According to DFT (LDA), La2TeSeS (P2/m) (remark: doubtful: it includes the strain energy of another functional's geometry) has a mixing energy relative to La₂Te₂S and La₂Se₂S in the R3̄m structure of 2.151 meV/atom.